Simulation summary

trigonal Cd$_5$ZnSSe$_5$ [P3m1] by PBEsol -> median optical excitation energy 4.559 eV
K2Hf2O5 [C2/m] by PBEsol (remark: doubtful: two programs disagree under PBEsol) -> median optical excitation energy 8.782 eV